Computed values

optB88-vdW run on cubic Sn3SiGe4 (P-43m, #215), under biaxial strain of +1.2% in the (001) plane finished: density of states within about 0.2 eV of the Fermi level = 0.020 states/eV per atom
DFT (PBE) run on AgO (P21/c), +1.6% biaxial strain in the (001) plane, other dimensions held (remark: without LO-TO splitting) finished: top optical phonon = 521 cm-1
DFT (PBE) run on tetragonal SnHfSr2O6 (P4/mmm, #123) (remark: doubtful: it includes the strain energy of another functional's geometry) finished: energy of formation = -2.78 eV/atom
DFT (PBE) run on orthorhombic CoMoB (Pnma, #62), under biaxial strain of +1% in the (010) plane finished: longest distance from B to its first shell of neighbours = 2.445 Å, strain normal to the (010) plane = -0.939 %
r2SCAN meta-GGA run on orthorhombic Ti3HfSi4 (Pmn2_1, #31), under biaxial strain of -1.5% in the (001) plane (remark: doubtful: the average over energy may be far from the value at the Fermi level itself, and can even change the other way) finished: density of states within about 0.4 eV of the Fermi level = 0.309 states/eV per atom
MACE-MPA-0 (machine-learned potential) run on rhombohedral InAlPBi (R3m, #160), with the lattice vectors of InAlPSb (remark: without LO-TO splitting) finished: top optical phonon = 429 cm-1
DFT (PBEsol) run on tetragonal GeSi4C5 (I-4m2, #119), uniaxially strained by +2.4% along [110] (remark: doubtful) finished: mean electron mass = 0.30 m_e
HSE06 hybrid DFT run on orthorhombic BiCr2Br2I (Pmm2, #25) finished: largest spin moment on one atom = 3.769 μB
SevenNet-0 (machine-learned potential) run on trigonal TaSiC2 (P3m1, #156) finished: volume = 12.2 Å³/atom
rSCAN run on trigonal Mo2W2S3Se5 (P3m1, #156) finished: mean electron mass = 0.55 m_e
GLLB-SC run on matlockite (PbFCl), at 6 GPa finished: hole mass (harmonic mean over directions) = 0.841 m_e
rVV10 run on monoclinic SnGe7Se8 (Cm, #8) finished: hole mass (harmonic mean over directions) = 0.411 m_e, shear modulus (Hill average) = 14.73 GPa, Young's modulus (Hill average) = 37.72 GPa, Poisson's ratio (Hill average) = 0.281
PW91 run on tetragonal VTaSe5 (I4mm, #107), at 3 GPa finished: computed band gap = 0.00 eV
DFT (PBE) run on tetragonal TaAs (I4_1md, #109) finished: computed band gap = 0.00 eV
DFT (PBEsol) run on hexagonal AlTa2N3 (P-6, #174) finished: energy of formation = -1.04 eV/atom
r²SCAN+rVV10 run on orthorhombic SnZr4Hf3 (Pmm2, #25) (remark: doubtful: it includes the strain energy of another functional's geometry) finished: energy of formation = -0.12 eV/atom